Computed values

## Y4SnCBi [Cmcm]
r²SCAN results
elastic modulus c44: 24.1 GPa
elastic modulus c55: 62.7 GPa
elastic modulus c66: 24.4 GPa

## Sc3Rh4 [R-3]
r²SCAN results
elastic modulus c15: 17.7 GPa

## ZrRh6Ga5 [Cmmm]
r²SCAN results
elastic modulus c11: 294 GPa
elastic modulus c12: 145 GPa
elastic modulus c13: 180 GPa
elastic modulus c22: 300 GPa
elastic modulus c23: 175 GPa
elastic modulus c33: 249 GPa

## TaWMo6 [P4/mmm]
r²SCAN results
elastic modulus c11: 431 GPa
elastic modulus c12: 219 GPa
elastic modulus c13: 162 GPa
elastic modulus c33: 485 GPa
elastic modulus c44: 106 GPa
elastic modulus c66: 162 GPa